First-principles data

α-La2S3 by r2SCAN + spin-orbit coupling (remark: The undoped crystal's own electrons and holes change the coefficient by 10 μV/K or more up to 10¹⁸ per cm³ at 900 K, and the second set's often at heavier doping and lower temperature too. Those values hang on the gap, and on giving electrons and holes the same relaxation time. r2SCAN usually makes a gap too narrow. HSE06 gives these bands a gap of 1.68 eV) → intrinsic conductivity per unit relaxation time (σ/τ) at T = 900 K 0.0027 ×10¹⁸ per Ω m s
bismuth rhodium selenide (BiRhSe) [P2_13, No. 198] by r2SCAN + spin-orbit coupling (remark: The undoped crystal's own electrons and holes change the coefficient by 10 μV/K or more up to 10¹⁸ per cm³ at 300 K, up to 10¹⁹ at 600 K and up to 10²⁰ at 900 K, and the second set's often at heavier doping and lower temperature too. Those values hang on the gap, and on giving electrons and holes the same relaxation time. r2SCAN usually makes a gap too narrow. HSE06 gives these bands a gap of 0.54 eV) → intrinsic conductivity per unit relaxation time (σ/τ) at T = 300 K 0.012 ×10¹⁸ per Ω m s, intrinsic conductivity per unit relaxation time (σ/τ) at T = 600 K 0.76 ×10¹⁸ per Ω m s, intrinsic conductivity per unit relaxation time (σ/τ) at T = 900 K 3.7 ×10¹⁸ per Ω m s
PtGeSe [Pca21] by r2SCAN + spin-orbit coupling (remark: The undoped crystal's own electrons and holes change the coefficient by 10 μV/K or more up to 10¹⁸ per cm³ at 600 K and up to 10¹⁹ at 900 K, and the second set's often at heavier doping and lower temperature too. Those values, of which some even have their sign reversed, hang on the gap, and on giving electrons and holes the same relaxation time. r2SCAN usually makes a gap too narrow. HSE06 gives these bands a gap of 0.86 eV) → relaxation-time-normalized electrical conductivity of the undoped crystal parallel to the c axis at 300 K 1.6e-05 ×10¹⁸ per Ω m s, relaxation-time-normalized electrical conductivity of the undoped crystal parallel to the c axis at 600 K 0.023 ×10¹⁸ per Ω m s, relaxation-time-normalized electrical conductivity of the undoped crystal parallel to the c axis at 900 K 0.35 ×10¹⁸ per Ω m s
lanthanum phosphide (LaP7) [P2_1/c, No. 14] by HSE06 + spin-orbit coupling → σ/τ in the direction of maximum conductivity at zero doping and T = 900 K 0.0037 ×10¹⁸ per Ω m s, σ2/τ (undoped, 900 K) 0.0012 ×10¹⁸ per Ω m s, relaxation-time-normalized conductivity at 900 K (undoped, third-highest principal value) 0.00090 ×10¹⁸ per Ω m s
AuSiP [R3m, No. 160] by HSE06 + spin-orbit coupling → intrinsic σ/τ along the a axis at 900 K 0.0097 ×10¹⁸ per Ω m s, relaxation-time-normalized electrical conductivity of the undoped crystal parallel to the c axis at 900 K 0.011 ×10¹⁸ per Ω m s
sodium cadmium phosphide (NaCd4P3) [R-3m, No. 166] by HSE06 + spin-orbit coupling → intrinsic conductivity per unit relaxation time (σ/τ) at T = 600 K 0.0058 ×10¹⁸ per Ω m s, intrinsic conductivity per unit relaxation time (σ/τ) at T = 900 K 0.090 ×10¹⁸ per Ω m s
Li7Sn2 [Cmmm] by r2SCAN + spin-orbit coupling (remark: The undoped crystal's own electrons and holes change the coefficient by 10 μV/K or more up to 10²⁰ per cm³ at 300 K, up to 10²¹ at 600 K and up to 10²¹ at 900 K, and the second set's often at heavier doping and lower temperature too. Those values, of which some even have their sign reversed, hang on the overlap, and on giving electrons and holes the same relaxation time. r2SCAN can close a real gap. HSE06 gives these bands no gap) → intrinsic conductivity per unit relaxation time (σ/τ) at T = 300 K 120 ×10¹⁸ per Ω m s, intrinsic conductivity per unit relaxation time (σ/τ) at T = 600 K 130 ×10¹⁸ per Ω m s, intrinsic conductivity per unit relaxation time (σ/τ) at T = 900 K 130 ×10¹⁸ per Ω m s
Cu2WSe4 [P-42m] by HSE06 + spin-orbit coupling → intrinsic σ/τ along the a axis at 900 K 0.00055 ×10¹⁸ per Ω m s, relaxation-time-normalized electrical conductivity of the undoped crystal parallel to the c axis at 900 K 0.00063 ×10¹⁸ per Ω m s
Ba2AlTe4 [P21/m] by HSE06 + spin-orbit coupling → intrinsic conductivity per unit relaxation time (σ/τ) at T = 300 K 200 ×10¹⁸ per Ω m s, intrinsic conductivity per unit relaxation time (σ/τ) at T = 600 K 200 ×10¹⁸ per Ω m s, intrinsic conductivity per unit relaxation time (σ/τ) at T = 900 K 200 ×10¹⁸ per Ω m s
Ba2MgBi2 [Ibam] by HSE06 + spin-orbit coupling → relaxation-time-normalized electrical conductivity of the undoped crystal parallel to the c axis at 300 K 0.00011 ×10¹⁸ per Ω m s, relaxation-time-normalized electrical conductivity of the undoped crystal parallel to the c axis at 600 K 0.036 ×10¹⁸ per Ω m s, relaxation-time-normalized electrical conductivity of the undoped crystal parallel to the c axis at 900 K 0.34 ×10¹⁸ per Ω m s
intermetallic ScNbNi2Sn2 [R3m, No. 160] by HSE06 + spin-orbit coupling → intrinsic conductivity per unit relaxation time (σ/τ) at T = 300 K 5.2e-05 ×10¹⁸ per Ω m s, intrinsic conductivity per unit relaxation time (σ/τ) at T = 600 K 0.047 ×10¹⁸ per Ω m s, intrinsic conductivity per unit relaxation time (σ/τ) at T = 900 K 0.57 ×10¹⁸ per Ω m s
SrAgSeF [P4/nmm, No. 129] by r2SCAN + spin-orbit coupling → intrinsic σ/τ along the a axis at 900 K 0.00082 ×10¹⁸ per Ω m s, relaxation-time-normalized electrical conductivity of the undoped crystal parallel to the c axis at 900 K 0.00041 ×10¹⁸ per Ω m s